Crystal; Space group; Case; Method; Remark; Result
SiF_ads → F_ads + Si_ads step on the Si-terminated Mo3Si(110) surface; -; -; rev-vdW-DF2; this method missed its lab check; activation barrier from the adsorbed reactant 0.49 eV
monoclinic hafnia; P21/c, #14; monoclinic baddeleyite phase, a < b < c, β = 100°, sheared on the (011) plane in the [-100] direction, other stresses relaxed to zero; PBEsol; -; "true shear stress (at 16.3% shear strain) 16.7 GPa; true shear stress (at 16.9% shear strain) 16.8 GPa; true shear stress (at 17.5% shear strain) 16.2 GPa; true shear stress (at 21% shear strain) 8.34 GPa"
trigonal tellurium; -; nitrogen interstitial defect, at the chemical-potential limit giving the lowest formation energy, Δμ(N) = -1.03 eV (elemental reference); r2SCAN+rVV10 with HSE06 band edges; "an unsure finite-size correction; a lower state may be missing; not checked against measurements"; "formation energy with Fermi level at valence band top (charge +1) 3.92 eV; formation energy with Fermi level at valence band top (charge 0) 4.05 eV; formation energy with Fermi level at valence band top (charge -1) 4.27 eV; formation energy with Fermi level at valence band top (charge -2) 5.60 eV; formation energy with Fermi level at valence band top (charge -3) 6.17 eV; formation energy with Fermi level in mid gap 3.96 eV"
heavily doped InP (F-43m) with 3.12% substitution of In by Ge ([Ge] = 6.1×10²⁰ cm⁻³); -; periodically repeated neutral impurity, at the pure host's r2SCAN+rVV10 lattice constants, SOC not included; LAK on r2SCAN geometries; "not checked against measurements; its carriers are neither clearly free nor bound"; "magnetic moment per dopant 0.75 μB; magnetic moment on Ge 0.15 μB; magnetic moment on Ge's neighbors 0.22 μB"
H3PO4-facilitated rupture of the Si–N linkage Si(OH)2-NH by H2O in a cyclic Si(OH)2NH(SiH2NH)2 cluster model of silicon nitride under aqueous conditions; -; extra explicit waters: 3, etchant: 1 M, mechanism: associative; PBE0-D3(BJ)/SMD//B3LYP-D4; "this method missed its lab check; ωB97M-V's Si-N barriers are far below those from measured etch rates"; "Gibbs energy barrier at 25 °C (largest rise from the reactants or any minimum reached first) 41.7 kJ/mol; log10 of the Eyring rate per bond in s⁻¹ (25 °C, 1 mol/L of etchant) 5.5"
reaction Ta(HN(CH3)2)(N(CH3)2)2N* → Ta(N(CH3)2)2N* + HN(CH3)2* on N-terminated ε-TaN(10-11); -; -; harmonic transition-state theory on RPBE//rev-vdW-DF2; -; "log10 of the forward rate constant in s⁻¹ (200 °C) 10.5; log10 of the forward rate constant in s⁻¹ (300 °C) 11.2; log10 of the forward rate constant in s⁻¹ (400 °C) 11.7; log10 of the backward rate constant in s⁻¹ (300 °C, per site at unit coverages) -0.7"
zincblende indium(III) phosphide; -; beryllium incorporated on the indium sublattice, charge state -1; PBEsol; -; on-site force constant of Be (in any direction) 6.2 eV/Å²
H-terminated 4H-SiC(000-1) with bilayer steps; -; reaction H* + H* → H2(g) (recombinative desorption) at an atom of a step's edge and the lower terrace's nearest (Si-H and C-H), surface supercell of 2.62 nm²; RPBE//r2SCAN+rVV10; "not checked against measurements; a state with two lone dangling bonds may have a lower, spin-polarized form"; reaction energy (to the separated products) 3.24 eV
dissociative ionization of gaseous GeCl(NH2) by electron impact to give GeCl + NH2⁺ + 2 e⁻; -; -; r2SCAN-D4//ωB97X-D3(BJ); not checked against measurements; thermochemical threshold energy at 0 K 14.73 eV
isolated neutral S–Te atom pair; -; lowest state found, E(AB) − E(A) − E(B); scalar-relativistic ωB97M-V; not checked against measurements; "interaction energy (0.25 Å apart) 8735.3 eV; interaction energy (0.3 Å apart) 5835.3 eV; interaction energy (0.35 Å apart) 3987.1 eV; interaction energy (0.45 Å apart) 2031.2 eV; interaction energy (0.5 Å apart) 1518.8 eV; interaction energy (0.6 Å apart) 904.4 eV"
gas-phase dissociation WF5(OtBu)⁺ → WF5⁺ + OtBu; -; -; ωB97M-V//ωB97X-D3(BJ); "not checked against measurements; the ion is at best metastable"; dissociation energy at 0 K 2.72 eV
[WF7(OH)]²⁻ anion in water; -; DD-8 geometry, singlet; B3LYP-D4/C-PCM with no outer waters; -; highest harmonic wavenumber 3753 cm-1
clean Ru(0001); -; "reaction Hf(NMe2)4 → Hf(NMe2)3* + NMe2* (Hf(NMe2)4 = tetrakis(dimethylamido)hafnium) at a full inhibitor layer of methanethiol (bound by MeSH → CH3S* + ½ H2; 6.3 per nm²), supercell area of 1.57 nm²"; optB88-vdW//r2SCAN+rVV10; "not checked against measurements; the inhibitors move aside, over an unknown barrier"; reaction energy (from the separated reactants to the adsorbed products) 1.16 eV
amorphous In-Ga-Zn oxide (In:Ga:Zn = 2:2:1); -; O atom (bonded to 3 In at 2.06 to 2.18 Å), defect-free, quenched sample 5; LAK on r2SCAN geometries; "such values missed their lab check; a learned potential made the glass"; quadrupole coupling C_Q of ¹⁷O 4.82 MHz
reaction HfO(OH)2(g) + e⁻ → HfO(OH)(g) + OH⁻(g); -; -; B2GP-PLYP-D3(BJ)//ωB97X-D3(BJ); not checked against measurements; thermochemical threshold energy at 0 K 3.39 eV
reaction Ni(Cp)* → Ni(cyclo[CCHCHCHCH])* + H* on Ni/Si-terminated NiSi(010) (axes b < a < c); -; -; r2SCAN+rVV10//rev-vdW-DF2; this method puts whole depositions too far uphill; reaction energy (each species adsorbed separately) 0.13 eV
the gas-phase dissociation Si(NH2)(NMe2) → Si(NMe2) + NH2; -; -; r2SCAN-D4//ωB97X-D3(BJ); not checked against measurements; bond dissociation energy at 0 K 3.97 eV
slab model of the antipolar orthorhombic Pbca ZrO2 (210) surface (free-standing, 3 cation layers); -; indices in the a, b, c = 10.1, 5.3, 5.1 Å setting, adsorbate-free; one-shot HSE06 on r2SCAN+rVV10 orbitals and geometries; "not checked against measurements; it may have no barrier to the lower form; only metastable; the k-mesh can miss a band edge"; "electron affinity (from the bulk band edge, face with the higher vacuum level) 1.45 eV; electron affinity (from the bulk band edge, face with the lower vacuum level) 1.19 eV"
aqueous Ge(SiH3)(OH)2-SiH3 + HF reaction (Ge–Si cleavage, SiGe cluster model); -; extra explicit waters: 3, etchant: 1 M, mechanism: direct (no adduct), path: alternative to the lowest found; PBE0-D3(BJ)/SMD//B3LYP-D4; "this method missed its lab check; ωB97M-V's barriers for Ge and SiGe are far above those from measured etch rates"; Gibbs energy barrier at 25 °C (largest rise from the reactants or any minimum reached first) 148.3 kJ/mol
gaseous Cu(C2Me2); -; name: (2-butyne)copper; ωB97M-V//ωB97X-D3(BJ); not checked against measurements; adiabatic ionization energy 5.59 eV
a free-standing (100) film of 8 cation layers cut from anatase (I41/amd) TiO2; -; 2×1 cell, with 10 H2O taken up on each face per 72 Å² cell; r2SCAN+rVV10; not checked against measurements; "mean bond length of OH bound to 2 cations (at the surface) 1.99 Å; mean Bader charge of OH bound to 2 cations (at the surface) -0.60 e; mean Bader charge of H2O bound to no cations (at the surface) 0.01 e; mean bond length of H2O bound to 1 cation (at the surface) 2.21 Å; mean Bader charge of H2O bound to 1 cation (at the surface) 0.01 e"
polar orthorhombic (Pca21) ZrO2 with Ti on 12.5% of the cation sites; -; (001) layer strained biaxially by -2%, random alloy modelled by a single Zr28Ti4O64 SQS, no domain walls, long axis as 1 and polarization direction as 3, fluorite taken as the nonpolar reference; r2SCAN; not checked against measurements; "elastic constant C11 363 GPa; elastic constant C22 373 GPa; elastic constant C33 385 GPa; elastic constant C23 129 GPa; elastic constant C13 93 GPa; elastic constant C12 148 GPa"
cubic NaPb3 intermetallic; Pm-3m, #221; DFT-r2SCAN optimised crystal structure; PBEsol + Boltzmann transport with a constant mean free path; the same calculation in r2SCAN missed its lab check; ordinary weak-field Hall coefficient at 295 K (negative if electron-like) -0.837 ×10⁻¹⁰ m³/C
gas-phase dissociative ionization e⁻ + Ge(OEt)4 → Ge(OEt)3 + OEt⁺ (rearranged) + 2 e⁻; -; -; r2SCAN-D4//ωB97X-D3(BJ); not checked against measurements; thermochemical threshold energy at 0 K 10.01 eV